Relaxed structures from a DFT study of these cases:
- a 2-atom Fe cluster on α-cristobalite SiO2(101) with 2.4 OSiMe3 and 2.4 OH per nm²
- a single Fe adatom on α-cristobalite SiO2(101) with 2.4 OSiMe3 and 2.4 OH per nm²
- a 3-atom Fe cluster on α-cristobalite SiO2(101) with 2.4 OSiMe3 and 2.4 OH per nm²
- a 4-atom Fe cluster on α-cristobalite SiO2(101) with 2.4 OSiMe3 and 2.4 OH per nm²
- a 5-atom Fe cluster on α-cristobalite SiO2(101) with 2.4 OSiMe3 and 2.4 OH per nm²
- a 6-atom Fe cluster on α-cristobalite SiO2(101) with 2.4 OSiMe3 and 2.4 OH per nm²

They can include metastable forms and reference structures, such as a clean host or a free molecule. Learned potentials proposed many of the starting structures, and made any amorphous part.

A slab (C12Fe5H48O64Si36, net moment 16 μB), relaxed in r2SCAN+rVV10 with the first 40 atoms held:
165
Lattice="12.8567 0 0 -2.0524 12.6918 0 0 0 30.6" pbc="T T F"
H 7.08 2.814 2
H 3.353 5.987 2
H -0.375 9.16 2
H 8.755 12.333 2
H 1.73 0.184 2.474
H 10.859 3.357 2.474
H 7.132 6.53 2.474
H 3.405 9.703 2.474
O 5.86 1.102 3.332
O 2.133 4.275 3.332
O 11.262 7.448 3.332
O 7.535 10.621 3.332
Si 6.589 2.542 3.355
Si 2.862 5.715 3.355
Si -0.866 8.888 3.355
Si 8.264 12.061 3.355
Si 2.254 0.294 3.843
O 9.266 0.518 3.774
Si 11.383 3.467 3.843
O 5.539 3.691 3.774
Si 7.656 6.64 3.843
O 1.812 6.864 3.774
Si 3.929 9.813 3.843
O 10.942 10.037 3.774
O 0 2.816 3.898
O 9.129 5.989 3.898
O 5.402 9.162 3.898
O 1.675 12.335 3.898
Si 5.232 0.017 4.345
O 2.383 1.84 4.29
Si 1.505 3.19 4.345
O 11.512 5.013 4.29
Si 10.634 6.363 4.345
O 7.785 8.186 4.29
Si 6.907 9.536 4.345
O 4.058 11.358 4.29
O 7.806 2.577 4.414
O 4.078 5.75 4.414
O 0.351 8.923 4.414
O 9.48 12.096 4.414
Si 9.105 1.723 4.836
Si 5.378 4.892 4.849
Si 1.647 8.066 4.84
O 10.412 2.673 4.869
O 6.682 5.847 4.868
O 2.956 9.014 4.867
Si 10.781 11.231 4.853
O -0.781 12.2 4.87
O 5.26 0.659 5.827
O 1.513 3.807 5.843
O 10.675 7.014 5.824
O 6.934 10.161 5.845
O 8.903 1.123 6.315
O 5.195 4.303 6.341
O 1.417 7.458 6.314
O 10.617 10.597 6.331
O 2.025 11.514 7.246
Si 4.773 0.278 7.323
O 9.568 5.144 7.252
Si 10.203 6.63 7.318
O 5.772 8.32 7.276
Si 6.456 9.784 7.345
O 0.4 2.023 7.414
Si 1.088 3.49 7.366
O 3.592 6.895 7.7
O 11.067 0.591 7.761
Si 9.573 1.213 7.775
O 3.703 1.375 7.837
O 7.363 3.8 7.802
Si 5.859 4.387 7.814
Si 2.128 7.577 7.758
O 9.084 7.668 7.84
Si -1.602 10.653 7.821
O 0.01 4.566 7.899
O -0.105 10.06 7.888
O 5.374 10.847 7.901
O 2.305 9.108 8.231
O 6.044 0.327 8.316
Si 12.556 0.878 8.291
O 9.715 2.736 8.299
O 2.372 3.568 8.334
Si 8.873 4.116 8.292
O 5.937 5.916 8.35
O 11.46 6.721 8.328
Si 5.056 7.271 8.277
Si 1.411 10.466 8.328
O -1.506 12.209 8.281
O 7.701 9.815 8.375
O 8.655 0.36 8.772
Si 3.598 2.635 8.841
O 4.96 3.509 8.821
O 1.206 6.781 8.814
O 10.298 9.815 8.814
Si 5.252 12.159 8.847
Si -0.128 5.869 8.851
Si 8.951 8.916 8.871
O 8.956 4.682 9.808
O 4.986 7.849 9.793
O 1.562 11.085 9.799
O 12.584 1.255 9.905
H 4.537 8.688 9.944
H 8.385 5.412 10.067
H 12.187 2.068 10.236
O 3.307 2.146 10.341
O -0.346 5.432 10.385
O 8.726 8.363 10.358
H 0.794 11.271 10.413
O 5.072 11.767 10.392
H 7.348 2.234 10.635
H -0.219 8.564 10.845
H 6.64 6.131 10.894
H 5.713 1.698 11.01
H 10.91 8.089 10.976
H 6.315 9.878 11.075
Fe -1.451 12.453 11.208
H 9.664 0.88 11.307
H 3.821 5.09 11.271
C 6.736 1.727 11.388
H 0.869 3.705 11.43
C -0.972 8.04 11.456
H 2.036 6.947 11.612
Si 7.402 0.022 11.744
H 5.202 4.104 11.742
Si -0.329 6.31 11.797
C 7.21 6.37 11.796
Si 7.907 8.1 11.785
Si 3.129 2.78 11.859
C 4.159 4.324 11.974
H 7.962 5.599 11.98
C 6.555 9.35 11.997
H 7.742 11.966 12.012
C 9.232 0.208 12.053
Fe -0.819 10.343 12.066
C 1.335 3.094 12.205
H 0.805 2.136 12.288
H 6.757 2.346 12.289
C 1.395 6.593 12.425
H 5.639 8.876 12.357
H 4.134 0.604 12.528
H -1.016 8.451 12.495
H 10.427 5.29 12.566
H 6.496 6.305 12.622
H 6.859 10.092 12.735
Fe 0.308 12.206 12.736
H 3.466 11.543 12.84
H 1.863 5.716 12.868
H 9.412 0.652 13.036
H 4.119 4.758 12.976
C 11.435 5.385 12.977
C 3.726 1.474 13.072
H 11.818 4.375 13.135
H 1.215 3.603 13.164
H 1.367 7.385 13.181
C 9.062 8.273 13.228
H 9.579 9.241 13.231
C 4.451 11.901 13.156
H 9.811 7.486 13.291
H 4.995 11.04 13.543
Fe 10.912 11.903 13.463
H 4.549 1.803 13.71
H 2.926 1.18 13.785
H 11.369 5.875 13.951
H 4.304 12.596 13.986
H 8.463 8.227 14.144
Fe -0.184 10.616 14.332

A slab (C12Fe5H48O64Si36, net moment 16 μB), relaxed in r2SCAN+rVV10 with the first 40 atoms held:
165
Lattice="12.8567 0 0 -2.0524 12.6918 0 0 0 30.6" pbc="T T F"
H 7.08 2.814 2
H 3.353 5.987 2
H -0.375 9.16 2
H 8.755 12.333 2
H 1.73 0.184 2.474
H 10.859 3.357 2.474
H 7.132 6.53 2.474
H 3.405 9.703 2.474
O 5.86 1.102 3.332
O 2.133 4.275 3.332
O 11.262 7.448 3.332
O 7.535 10.621 3.332
Si 6.589 2.542 3.355
Si 2.862 5.715 3.355
Si -0.866 8.888 3.355
Si 8.264 12.061 3.355
Si 2.254 0.294 3.843
O 9.266 0.518 3.774
Si 11.383 3.467 3.843
O 5.539 3.691 3.774
Si 7.656 6.64 3.843
O 1.812 6.864 3.774
Si 3.929 9.813 3.843
O 10.942 10.037 3.774
O 0 2.816 3.898
O 9.129 5.989 3.898
O 5.402 9.162 3.898
O 1.675 12.335 3.898
Si 5.232 0.017 4.345
O 2.383 1.84 4.29
Si 1.505 3.19 4.345
O 11.512 5.013 4.29
Si 10.634 6.363 4.345
O 7.785 8.186 4.29
Si 6.907 9.536 4.345
O 4.058 11.358 4.29
O 7.806 2.577 4.414
O 4.078 5.75 4.414
O 0.351 8.923 4.414
O 9.48 12.096 4.414
Si 9.104 1.721 4.843
Si 5.376 4.893 4.845
Si 1.649 8.07 4.836
O 10.412 2.671 4.869
O 6.683 5.844 4.868
O 2.958 9.016 4.867
Si 10.779 11.232 4.853
O -0.778 12.197 4.87
O 5.262 0.615 5.849
O 1.488 3.81 5.849
O 10.695 6.996 5.83
O 6.969 10.174 5.831
O 8.902 1.133 6.331
O 5.167 4.301 6.33
O 1.417 7.478 6.312
O 10.6 10.613 6.336
O 9.658 5.058 7.244
O 5.868 8.246 7.195
Si 10.27 6.554 7.321
Si 6.504 9.726 7.31
O 2.089 11.44 7.314
Si 4.823 0.212 7.357
O 0.505 1.927 7.378
Si 1.132 3.422 7.378
O 3.643 6.925 7.619
O 11.092 0.626 7.739
O 7.387 3.797 7.673
Si 2.156 7.538 7.742
Si 9.574 1.179 7.796
Si 5.881 4.36 7.779
O -0.111 10.056 7.844
Si -1.614 10.633 7.824
O 3.753 1.288 7.904
O 9.132 7.563 7.868
O 5.388 10.75 7.866
O 0.023 4.4 8.042
Si 5.106 7.251 8.22
O 6.112 0.252 8.333
Si 12.581 0.866 8.295
O 2.453 3.515 8.294
Si 8.861 4.088 8.269
O 5.947 5.877 8.348
O 11.54 6.627 8.312
O 2.253 9.042 8.327
O 7.748 9.753 8.336
O 9.645 2.68 8.397
Si 1.386 10.42 8.365
O -1.542 12.164 8.358
O 1.303 6.616 8.741
O 8.715 0.232 8.768
O 5.039 3.441 8.795
O 10.319 9.746 8.804
Si 5.303 12.042 8.839
Si 3.663 2.592 8.852
Si -0.067 5.779 8.895
Si 8.979 8.842 8.851
O 5.031 7.88 9.713
O 8.828 4.72 9.762
H 4.613 8.739 9.838
O 1.442 11.05 9.844
O 12.577 1.349 9.883
H 8.445 5.595 9.879
H 12.187 2.198 10.127
H -0.005 8.563 10.127
O 8.699 8.286 10.327
O 3.385 2.177 10.373
H 0.659 11.226 10.412
O 5.125 11.545 10.355
O -0.245 5.52 10.477
H 7.593 1.927 10.827
H 11.273 8.323 10.849
H 5.876 1.549 10.969
H 2.482 6.974 11.077
C -0.515 8.292 11.054
H 4.27 5.072 11.25
Fe 0.453 0.045 11.429
C 6.841 1.457 11.469
H 1.204 4.016 11.49
H 6.307 9.671 11.564
H 7.697 12.612 11.595
H 5.567 3.947 11.652
Si 0.092 6.651 11.681
H -0.248 9.079 11.78
Si 5.246 12.374 11.804
Si 3.357 2.856 11.885
C 4.565 4.274 11.937
Si 8.254 8.181 11.915
H 7.449 5.861 12.008
C 1.916 6.849 12.002
H 5.799 8.048 12.018
H 9.211 5.87 12.081
C 6.54 8.823 12.209
C 1.63 3.39 12.274
H 6.808 2.033 12.397
H 0.994 2.504 12.403
C 8.314 6.393 12.415
H 9.466 10.229 12.368
C 7.009 12.353 12.406
H 4.086 0.579 12.49
H 3.11 11.344 12.495
H 2.356 6.027 12.565
H 2.046 7.763 12.591
Fe -1.492 10.765 12.708
H 7.324 11.393 12.814
H 4.618 4.706 12.94
H 10.465 8.759 12.872
C 9.474 9.233 12.872
Fe 0.187 12.323 12.89
C 4.088 11.494 12.963
C 3.831 1.48 13.073
H 10.994 6.105 13.117
H 9.202 0.409 13.192
H 1.596 3.945 13.215
C -0.779 6.11 13.228
H 6.441 9.147 13.249
H 4.477 10.504 13.206
H -0.473 5.103 13.519
H 8.258 6.304 13.503
H 4.715 1.679 13.681
Fe 0.081 0.109 13.79
H 3.014 1.292 13.804
H 9.171 9.378 13.909
H 3.938 12.031 13.901
H -0.53 6.787 14.05
Fe -0.536 11.223 14.788

A slab (C12Fe5H48O64Si36, net moment 16 μB), relaxed in r2SCAN+rVV10 with the first 40 atoms held:
165
Lattice="12.8567 0 0 -2.0524 12.6918 0 0 0 30.6" pbc="T T F"
H 7.08 2.814 2
H 3.353 5.987 2
H -0.375 9.16 2
H 8.755 12.333 2
H 1.73 0.184 2.474
H 10.859 3.357 2.474
H 7.132 6.53 2.474
H 3.405 9.703 2.474
O 5.86 1.102 3.332
O 2.133 4.275 3.332
O 11.262 7.448 3.332
O 7.535 10.621 3.332
Si 6.589 2.542 3.355
Si 2.862 5.715 3.355
Si -0.866 8.888 3.355
Si 8.264 12.061 3.355
Si 2.254 0.294 3.843
O 9.266 0.518 3.774
Si 11.383 3.467 3.843
O 5.539 3.691 3.774
Si 7.656 6.64 3.843
O 1.812 6.864 3.774
Si 3.929 9.813 3.843
O 10.942 10.037 3.774
O 0 2.816 3.898
O 9.129 5.989 3.898
O 5.402 9.162 3.898
O 1.675 12.335 3.898
Si 5.232 0.017 4.345
O 2.383 1.84 4.29
Si 1.505 3.19 4.345
O 11.512 5.013 4.29
Si 10.634 6.363 4.345
O 7.785 8.186 4.29
Si 6.907 9.536 4.345
O 4.058 11.358 4.29
O 7.806 2.577 4.414
O 4.078 5.75 4.414
O 0.351 8.923 4.414
O 9.48 12.096 4.414
Si 9.105 1.726 4.829
Si 5.376 4.892 4.849
Si 1.649 8.064 4.843
O 10.412 2.672 4.864
O 6.681 5.843 4.863
O 2.951 9.021 4.867
Si 10.776 11.237 4.851
O -0.771 12.185 4.865
O 5.284 0.631 5.838
O 1.569 3.804 5.84
O 10.673 7 5.828
O 6.905 10.133 5.857
O 8.877 1.138 6.303
O 5.174 4.302 6.337
O 1.444 7.461 6.324
O 10.557 10.662 6.345
O 0.439 1.911 7.24
O 9.468 5.136 7.198
Si 4.796 0.249 7.323
Si 1.085 3.39 7.322
Si 10.168 6.59 7.304
O 5.755 8.291 7.317
O 2.037 11.481 7.264
Si 6.437 9.753 7.363
O 11.059 0.606 7.692
Si 9.576 1.227 7.749
O 3.698 1.316 7.821
O 7.306 3.756 7.819
O -0.041 4.433 7.823
Si 5.813 4.374 7.821
O 3.567 6.919 7.834
Si 2.076 7.514 7.807
O 9.092 7.665 7.832
O -0.179 10.126 7.812
Si -1.686 10.716 7.838
O 5.37 10.832 7.927
Si 12.527 0.936 8.281
O 9.686 2.75 8.288
Si 8.816 4.112 8.272
O 11.417 6.586 8.322
O 2.143 9.051 8.331
Si 1.33 10.432 8.256
O 6.026 0.277 8.361
O 2.303 3.446 8.38
O 5.91 5.893 8.361
Si 5.054 7.275 8.373
O 7.695 9.798 8.375
O -1.579 12.23 8.401
O 8.66 0.363 8.736
O 4.895 3.487 8.807
Si -0.178 5.706 8.81
O 1.148 6.631 8.78
O 10.275 9.819 8.827
Si 3.574 2.559 8.853
Si 8.941 8.899 8.87
Si 5.279 12.148 8.86
O 12.48 1.584 9.763
O 8.907 4.719 9.773
O 1.406 11.008 9.809
H 12.148 2.481 9.871
O 5.107 7.888 9.854
H 8.319 5.443 10.012
H 1.074 11.893 10.015
O 3.371 1.959 10.33
O -0.388 5.173 10.314
O 8.719 8.329 10.348
H 4.365 8.249 10.403
O 5.17 11.853 10.44
H 7.593 2.358 10.491
H -0.194 8.182 10.608
H 10.937 7.901 10.888
H 5.995 1.84 11.024
H 6.587 6.234 11.016
H 9.957 1.203 11.219
H 3.658 4.888 11.208
H 8.032 12.145 11.203
C 7.047 1.884 11.31
C -0.928 7.793 11.323
H 6.101 9.643 11.269
Fe 2.293 9.854 11.339
H 0.848 3.331 11.545
H 1.892 6.413 11.634
Si 7.743 0.191 11.652
C 9.609 0.293 11.713
Si -0.479 6.043 11.735
H 5.109 4.057 11.75
Si 7.995 8.123 11.826
Si 3.174 2.542 11.885
C 7.188 6.447 11.902
C 4.045 4.189 11.956
H 0.893 1.657 12.09
H 7.904 5.638 12.073
C 6.766 9.479 12.119
H 7.141 2.539 12.181
C 1.35 2.64 12.223
H -0.86 8.43 12.208
H 10.218 5.047 12.354
H 7.28 10.407 12.368
C 1.234 6.137 12.483
Fe 2.795 7.955 12.62
H 9.977 0.313 12.742
H 6.489 6.443 12.745
H 3.66 0.294 12.826
C 11.205 5.101 12.82
Fe 4.095 9.855 12.818
H 11.568 4.077 12.943
H 3.954 4.669 12.934
H 1.614 5.227 12.938
H 6.184 9.157 13.003
C 3.93 1.328 13.07
H 5.016 1.395 13.093
H 9.796 9.221 13.13
H 3.922 11.898 13.105
H 9.964 7.466 13.226
C 9.244 8.281 13.194
C 4.992 12.17 13.231
H 1.162 2.961 13.251
H 1.19 6.93 13.265
H 5.569 11.313 13.61
Fe 1.874 9.849 13.688
H 11.1 5.541 13.813
H 7.05 0.198 14.053
H 3.565 1.523 14.082
H 8.702 8.281 14.145
Fe 3.588 8.607 14.713

A slab (C12Fe5H48O64Si36, net moment 14 μB), relaxed in r2SCAN+rVV10 with the first 40 atoms held:
165
Lattice="12.8567 0 0 -2.0524 12.6918 0 0 0 30.6" pbc="T T F"
H 7.08 2.814 2
H 3.353 5.987 2
H -0.375 9.16 2
H 8.755 12.333 2
H 1.73 0.184 2.474
H 10.859 3.357 2.474
H 7.132 6.53 2.474
H 3.405 9.703 2.474
O 5.86 1.102 3.332
O 2.133 4.275 3.332
O 11.262 7.448 3.332
O 7.535 10.621 3.332
Si 6.589 2.542 3.355
Si 2.862 5.715 3.355
Si -0.866 8.888 3.355
Si 8.264 12.061 3.355
Si 2.254 0.294 3.843
O 9.266 0.518 3.774
Si 11.383 3.467 3.843
O 5.539 3.691 3.774
Si 7.656 6.64 3.843
O 1.812 6.864 3.774
Si 3.929 9.813 3.843
O 10.942 10.037 3.774
O 0 2.816 3.898
O 9.129 5.989 3.898
O 5.402 9.162 3.898
O 1.675 12.335 3.898
Si 5.232 0.017 4.345
O 2.383 1.84 4.29
Si 1.505 3.19 4.345
O 11.512 5.013 4.29
Si 10.634 6.363 4.345
O 7.785 8.186 4.29
Si 6.907 9.536 4.345
O 4.058 11.358 4.29
O 7.806 2.577 4.414
O 4.078 5.75 4.414
O 0.351 8.923 4.414
O 9.48 12.096 4.414
Si 9.103 1.716 4.839
Si 1.647 8.072 4.833
O 10.402 2.675 4.869
Si 5.374 4.891 4.853
O 6.682 5.842 4.867
O 2.959 9.015 4.866
Si 10.776 11.236 4.851
O -0.771 12.185 4.864
O 5.299 0.639 5.841
O 1.491 3.812 5.842
O 10.703 7.01 5.823
O 6.999 10.14 5.841
O 8.897 1.083 6.313
O 5.167 4.312 6.348
O 1.398 7.517 6.32
O 10.554 10.64 6.334
O 9.432 5.237 7.241
O 1.995 11.511 7.214
Si 4.765 0.264 7.318
O 0.339 1.992 7.324
Si 10.19 6.667 7.306
O 5.785 8.345 7.304
Si 6.497 9.792 7.329
Si 1.019 3.448 7.353
O 3.568 6.985 7.683
O 11.046 0.579 7.808
Si 9.593 1.236 7.759
O 3.7 1.362 7.815
Si 5.77 4.398 7.847
Si 2.087 7.615 7.77
O 9.109 7.761 7.787
O -0.17 10.093 7.786
Si -1.65 10.752 7.811
O 5.433 10.93 7.755
O 7.277 3.808 7.853
O -0.031 4.555 7.901
O 9.658 2.802 8.168
Si 8.796 4.152 8.242
O 2.305 3.523 8.329
Si 5.027 7.31 8.293
O 2.208 9.138 8.325
Si 1.316 10.489 8.273
O -1.507 12.273 8.308
O 5.981 0.245 8.395
Si 12.534 0.966 8.417
O 5.858 5.928 8.371
O 11.401 6.67 8.367
O 7.692 9.848 8.413
O 8.573 0.468 8.819
Si 3.523 2.602 8.844
O 4.869 3.511 8.843
O 1.175 6.769 8.779
O 10.288 9.903 8.838
Si 5.241 12.109 8.828
Si -0.148 5.843 8.864
Si 8.977 8.966 8.859
O 8.887 4.778 9.78
O 4.926 7.894 9.8
O 1.33 11.143 9.764
O 12.533 1.56 9.871
H 8.761 5.731 9.897
H 4.568 8.778 9.929
H 0.819 11.951 9.888
O 3.222 2.011 10.305
O 8.771 8.313 10.319
O 5.184 11.479 10.308
O -0.296 5.511 10.432
Fe 9.102 1.382 10.601
H 0.029 8.659 10.655
H 5.063 0.831 10.945
H 11.213 8.193 10.953
H 6.665 1.575 11.084
Fe 11.233 1.843 11.212
H 2.361 6.939 11.289
H 8.741 11.284 11.309
H 1.061 3.886 11.421
C -0.641 8.189 11.382
Fe 9.041 3.578 11.455
H 6.132 9.55 11.495
C 5.95 0.897 11.571
H 4.117 4.673 11.629
H 2.614 10.536 11.71
Si -0.016 6.477 11.755
H 10.277 10.558 11.774
Si 4.644 11.93 11.832
Si 3.06 2.473 11.897
Si 8.471 8.873 11.872
H 5.356 3.492 12.039
H 6.234 7.854 11.951
C 9.208 10.576 12.003
H 0.63 2.367 12.199
C 1.374 3.169 12.178
C 4.33 3.795 12.246
C 1.79 6.643 12.173
C 6.641 8.846 12.151
H -0.64 8.825 12.271
H 3.403 0.046 12.42
C 3.45 10.63 12.407
H 5.701 1.371 12.519
H 3.934 9.656 12.507
H 2.238 5.738 12.578
H 7 12.39 12.551
Fe 10.927 3.534 12.746
Fe 9.321 1.87 12.827
H 8.079 3.07 12.803
H 10.853 5.43 12.821
H 8.929 6.658 12.885
H 1.907 7.439 12.915
C 3.146 0.944 12.984
H 9.089 10.989 13.009
C 11.911 5.617 13.147
C 9.211 7.695 13.099
H 10.296 7.752 13.15
C 6.054 12.12 13.061
H 1.366 3.646 13.162
H 6.414 9.102 13.188
H 4.28 4.114 13.292
H 2.17 0.777 13.444
H -0.398 4.697 13.423
H 3.045 10.897 13.388
H 7.82 0.243 13.745
H 6.26 11.241 13.674
H 3.877 1.041 13.789
H 11.824 6.207 14.062
H 8.819 7.929 14.093

A slab (C12Fe5H48O64Si36, net moment 16 μB), relaxed in r2SCAN+rVV10 with the first 40 atoms held:
165
Lattice="12.8567 0 0 -2.0524 12.6918 0 0 0 30.6" pbc="T T F"
H 7.08 2.814 2
H 3.353 5.987 2
H -0.375 9.16 2
H 8.755 12.333 2
H 1.73 0.184 2.474
H 10.859 3.357 2.474
H 7.132 6.53 2.474
H 3.405 9.703 2.474
O 5.86 1.102 3.332
O 2.133 4.275 3.332
O 11.262 7.448 3.332
O 7.535 10.621 3.332
Si 6.589 2.542 3.355
Si 2.862 5.715 3.355
Si -0.866 8.888 3.355
Si 8.264 12.061 3.355
Si 2.254 0.294 3.843
O 9.266 0.518 3.774
Si 11.383 3.467 3.843
O 5.539 3.691 3.774
Si 7.656 6.64 3.843
O 1.812 6.864 3.774
Si 3.929 9.813 3.843
O 10.942 10.037 3.774
O 0 2.816 3.898
O 9.129 5.989 3.898
O 5.402 9.162 3.898
O 1.675 12.335 3.898
Si 5.232 0.017 4.345
O 2.383 1.84 4.29
Si 1.505 3.19 4.345
O 11.512 5.013 4.29
Si 10.634 6.363 4.345
O 7.785 8.186 4.29
Si 6.907 9.536 4.345
O 4.058 11.358 4.29
O 7.806 2.577 4.414
O 4.078 5.75 4.414
O 0.351 8.923 4.414
O 9.48 12.096 4.414
Si 5.374 4.894 4.845
Si 1.651 8.075 4.827
Si 10.774 11.234 4.85
Si 9.103 1.714 4.851
O 10.406 2.673 4.867
O 6.686 5.837 4.866
O 2.959 9.018 4.864
O -0.777 12.19 4.866
O 5.297 0.651 5.835
O 10.691 6.96 5.85
O 7.038 10.176 5.817
O 1.459 3.76 5.876
O 8.898 1.103 6.329
O 5.126 4.338 6.338
O 1.429 7.502 6.309
O 10.558 10.608 6.322
O 5.905 8.224 7.118
O 1.936 11.519 7.134
Si 4.776 0.23 7.305
Si 6.515 9.715 7.264
Si 1.082 3.455 7.426
O 9.641 5.089 7.358
Si 10.247 6.588 7.355
O 0.359 2.017 7.533
O 7.333 3.853 7.653
O 3.639 7.009 7.651
Si 2.166 7.645 7.732
O 5.348 10.734 7.705
O 11.021 0.581 7.83
Si 9.507 1.134 7.827
Si 5.825 4.399 7.792
O 9.112 7.625 7.847
O -0.169 10.055 7.801
Si -1.664 10.677 7.807
O 3.736 1.326 7.864
O 0.076 4.57 8.047
Si 5.122 7.318 8.21
Si 1.329 10.495 8.232
O 2.415 3.52 8.337
Si 8.797 4.074 8.287
O 2.26 9.173 8.256
O -1.541 12.207 8.304
O 5.994 0.126 8.361
Si 12.498 0.877 8.435
O 9.528 2.656 8.382
O 5.892 5.906 8.391
O 11.492 6.706 8.38
O 7.687 9.761 8.369
O 8.589 0.195 8.765
O 4.999 3.467 8.809
O 1.276 6.809 8.763
O 10.267 9.817 8.813
Si 5.23 11.933 8.784
Si 3.636 2.597 8.857
Si -0.057 5.924 8.912
Si 8.95 8.879 8.866
O 5.101 8.044 9.653
H 4.895 8.984 9.736
O 1.398 11.152 9.717
O 8.629 4.729 9.8
H 8.202 5.596 9.822
H 0.924 11.976 9.872
O 12.447 1.252 10.01
H -0.189 8.832 9.978
O 5.069 11.209 10.216
H 12.442 2.291 10.315
O 8.694 8.291 10.332
O 3.385 2.089 10.358
O -0.113 5.812 10.556
H 5.433 0.93 10.985
H 2.751 6.41 11.017
H 2.561 8.154 11.034
C -0.442 8.601 11.011
H 7.143 1.399 11.063
H 11.331 8.484 11.053
H 1.774 4.4 11.241
Fe 10.862 2.032 11.347
Fe 11.957 4.11 11.411
H 4.722 4.76 11.455
C 2.276 7.235 11.547
C 6.348 0.841 11.572
Fe 9.645 3.966 11.586
Si 0.418 7.076 11.61
H -0.167 9.467 11.618
H 5.843 3.434 11.765
H 6.062 9.006 11.837
Si 4.795 11.763 11.773
Si 3.425 2.728 11.901
H 9.923 6.146 11.942
H 6.076 7.255 11.894
H 2.555 10.729 11.911
Si 8.386 8.118 11.952
C 1.904 3.765 12.118
C 4.892 3.87 12.07
H 1.012 3.131 12.245
H 8.199 5.667 12.231
C 6.56 8.15 12.286
H 7.187 12.151 12.268
C 8.978 6.415 12.446
H 9.164 10.424 12.42
H 6.196 1.327 12.538
C 3.468 10.694 12.51
H 2.696 7.268 12.556
H 3.798 9.654 12.569
C 6.351 11.665 12.784
H 4.079 0.538 12.945
Fe 9.097 2.143 12.911
H 10.37 9.243 12.932
C 9.299 9.444 12.883
H 2.339 0.838 12.987
H 1.987 4.407 12.997
C 3.322 1.306 13.092
H 4.99 4.206 13.107
H 6.646 10.652 13.051
C -0.141 6.684 13.336
Fe 11.057 3.209 13.426
H 11.638 6.539 13.417
H 6.392 8.183 13.367
H 9.161 6.353 13.521
H 3.231 11.019 13.527
H 6.199 12.214 13.721
H 0.337 5.803 13.766
H 8.929 9.512 13.91
H 0.13 7.547 13.955
H 3.398 1.665 14.121
